Calculated properties

When Ga4GePb4S12 (P-421c, No. 114) (+1.2% equibiaxial strain in (001)) is calculated with hybrid DFT (HSE06), the calculated minimum direct band gap is 3.367 eV, the E_strain is 1.257 meV/atom and the average in-plane stress (tensile positive) is 0.671 GPa. When unstrained Ga4GePb4S12 (tetragonal, P-421c) is measured, the band gap is 2.35 eV (approximate).

We ran SevenNet-l3i5 (machine-learned potential) on ZrFeS2 (Pmma) (remark: not the ground state) and found that its lowest zone-center optical phonon frequency (negative if imaginary) is -125.5 cm^-1.

We ran DFT-PBEsol on Cu5Ge (R32, No. 155) (+0.75% uniaxial deformation along [11-20]) and found that its volume is 11.9 Å^3/atom.

When CaRhN (P42/mmc) is calculated with TPSS, the real refractive index (193 nm) is 1.508 and the extinction coefficient at 193 nm is 1.244.